Calculated properties

Li2CaMn3O8 (R-3m) was studied in GGA-PBE, where its electron band mass equals 1.41 m₀.
ZnCo6P4 (P-6m2) was studied in GGA-PBEsol, where its average DOS within approximately ±0.4 eV of the Fermi level equals 0.564 states/eV per atom.
WReSe4 (P-6m2) was studied in rev-vdW-DF2, where its net magnetic moment μ equals 0.07 μ_B/atom.
alpha-tin(II) oxide (P4/nmm) was studied in PBE+D3(BJ), where its lowest optical-branch frequency at the BZ center (negative for an imaginary mode) equals 111.0 cm^-1.
Within PBE+SOC, ordered ZnS0.75Se0.25 (R3m) is found to have a theoretical smallest direct gap of 1.571 eV.
CoNi2B3 (Amm2) (+2% biaxial strain in the (001) plane) was studied in r²SCAN, where its average DOS within approximately ±0.4 eV of the Fermi level equals 0.384 states/eV per atom.
HfNbN2 (P-6m2) was studied in PET-MAD-S 1.6 (machine-learned potential), where its K0 equals 238 GPa.
LiLu2Pt (Fm-3m) was studied in GGA-PBEsol, where its V/N equals 19.6 Å^3/atom.
SnHfSi2O8 (Imm2) (+1.6% biaxial strain in the (001) plane) was studied in PET-OMAD-S (machine-learned potential), where its E(ε) − E(0) equals 5.314 meV atom⁻¹ and its average in-plane normal stress (+ tensile, − compressive) equals 5.112 GPa.
HfSi2O6 (C222) (+2.4% shear strain between [100] and [001]) was studied in HSE06@PBE, where its theoretical smallest direct gap equals 6.950 eV.
ordered W0.5Mo0.5 (Cmme) (+1.5% biaxial strain in the (001) plane, other dimensions held) was studied in EAM (force field), where its E(ε) − E(0) equals 14.21 meV atom⁻¹ and its average in-plane normal stress (+ tensile, − compressive) equals 9.245 GPa.
diamond cubic Si (Fd-3m) was studied in SCAN (remark: without LO-TO splitting), where its highest phonon wavenumber at q = 0 (without LO–TO splitting) equals 525 cm^-1. As measured, it has a highest zone-centre phonon of 520 cm⁻¹ (Raman scattering).
W3Mo2Si10 (C2/m) was studied in SevenNet-0 (machine-learned potential), where its shear modulus (VRH average) equals 59.85 GPa, its Hill-averaged Young's modulus equals 164.3 GPa, its Poisson's ratio (Voigt–Reuss–Hill average) equals 0.372, its longitudinal wave velocity of the polycrystalline aggregate equals 5.962 km/s, its transverse elastic wave velocity in the polycrystal equals 2.687 km/s and its Debye temperature derived from elastic moduli equals 377.2 K.
Ti4VCN4 (Immm) (-1% biaxial strain in the (001) plane) was studied in GGA-PBE, where its average DOS within approximately ±0.2 eV of the Fermi level equals 0.454 states/eV per atom.
ZnAl2CGe (P3m1) was studied in GGA-PBE, where its V/N equals 17.0 Å^3/atom.
KScHf2O6 (Amm2) (at 2.5 GPa) was studied in GGA-PBE, where its unit-cell parameter a equals 8.169 Å, its length of lattice vector b equals 5.674 Å, its c equals 5.933 Å, its D_calc equals 6.486 g/cc, its average nearest-neighbour interatomic distance equals 2.090 Å and its minimum distance from K to its nearest neighbors equals 2.838 Å.